Compound; Symmetry; Functional; Volume [Å³/atom]
Hf2SSeTe2; P3m1; LDA; 25.0